Simulation summary

crystal & space group & system & functional & remark & result \\
\hline
selenium monosulfide & P2_12_12_1 & Br_S (site 2 of 2), 1 in 16 & rVV10 & - & a 6.757 Å; lattice constant b 7.551 Å; lattice constant c 8.419 Å; mean distance between the dopant and its 2 nearest neighbours 2.839 Å; per-atom volume change ΔV/V_0 2.090 % \\
Fe3Al4 & C2/m & V_Fe⁰ (next to 8 Al and 4 Fe), 42-atom cell, Al-rich & r2SCAN meta-GGA & doubtful: it includes the strain energy of another functional's geometry & energy of formation 1.34 eV \\
CuBi3O6 & P2/m & Li_i⁰, 40-atom cell & r2SCAN meta-GGA & - & largest displacement of a host atom 0.450 Å \\
LaNiGa & P63/mmc & - & r2SCAN meta-GGA & - & E_f -0.53 eV atom⁻¹ \\